DFT results

With LDA, we obtain for the NbCoNiAl(110) surface (F-43m) (10.4 Å film) a net spin moment of 0.0 Bohr magnetons per atom.

With MS1, we obtain for Sc5SiSe2S2 (C2/m) (remark: doubtful: it includes the strain energy of another functional's geometry) a formation enthalpy of -1.6 eV/atom.

Calculations on Sc2FePt (P4/mmm) with mBEEF (remark: doubtful) yield a mean Fermi velocity ⟨v_F⟩ of 6.695 10⁵ m/s.

Calculations on the In2AlF6(010) surface (C2/m) (10.8 Å film) with r2SCAN+D4 (remark: doubtful) yield a work function φ of 5.6 eV.

Calculations on an I-for-Te substitution in stannite-type Cu2CdSnTe4 (1 in 16) with HSE06 yield a computed widest DOS gap near the Fermi level E_F of 0.357 eV and a computed energy separation between the highest filled and lowest empty states of 0.000 eV.

With optB88-vdW, we obtain for an As-for-Te substitution (site 1 of 2) in ordered HfSe1.5Te0.5 (P3m1) (1 in 8) (remark: doubtful: it includes the strain energy of another functional's geometry) a substitutional energy of 0.9 eV.

Calculations on Rb2I2Cl11F (Cm) (far pair) with r2SCAN (remark: doubtful: the cells may differ in a second way, such as a distortion that only some of them made, so their differences needn't come from the stated change) yield a defect–defect interaction energy (negative if attractive) of -0.092 eV.

With PBEsol, we obtain for the FeIr2Pd(11-20) surface (R3m) (6.7 Å film) a density of states N(E) averaged over approximately E_F ± 0.2 eV of 1.208 states/eV per atom, a spin polarisation in the vicinity of the Fermi level of 12.51 % and a maximum local spin moment of 2.891 μ_B.

Calculations on an Os-for-Fe substitution in Fe3Ge2 (C2/m) (1 in 18) with r2SCAN yield a density of states N(E) averaged over approximately E_F ± 0.4 eV of 0.464 states/eV per atom, a spin polarisation in the vicinity of the Fermi level of -13.53 %, a total magnetic moment per cell of 39.04 μ_B and a maximum local spin moment of 2.533 μ_B.

With rev-vdW-DF2, we obtain for a N-for-Se substitution (next to 1 Ta and 2 W) in Ta2NbWSe8 (Pmm2) (1 in 16) (remark: doubtful: it includes the strain energy of another functional's geometry) a substitutional energy of 0.6 eV.

With PBEsol+DMFT, we obtain for the (101) surface of Fe5Al4Si (P4/mmm) (5.5 Å film) a largest local d moment surviving at long times in the paramagnet of 2.483 μ_B and a largest instantaneous d-shell magnetic moment of 2.701 μ_B.

With r2SCAN, we obtain for a neutral vacancy on the Ga sublattice (next to 1 N) in Ga2Al2NP3 (P1) (32-atom cell) (remark: doubtful: the result may have an error that comes from the set-up or the analysis) an avg. 1NN radial relaxation around the defect (+ outward, − inward) of 0.246 Å.

With HSE06, we obtain for a neutral vacancy on the O sublattice (site 4 of 4) in zinc metastannate (Pnc2) (40-atom cell) a computed widest DOS gap near the Fermi level E_F of 2.324 eV and a computed energy separation between the highest filled and lowest empty states of 2.324 eV. In the lab, ZnSnO3 (phase not stated) shows a band gap of 3.5 eV (1e+20 carriers per cm³).

With r2SCAN, we obtain for the La4In2O(100) surface (I4/mmm) (4.9 Å film) a density of states N(E) averaged over approximately E_F ± 0.2 eV of 0.871 states/eV per atom.

With HSE06, we obtain for a neutral vacancy on the S sublattice in CaAl2S2Se2 (Cccm) (56-atom cell, from the pure elements) a defect formation energy of 3.6 eV.

With HSE06, we obtain for a Se-for-Te substitution (site 5 of 7) in Cd4Hg3Te7 (C2) (1 in 14) a substitutional energy of -0.2 eV.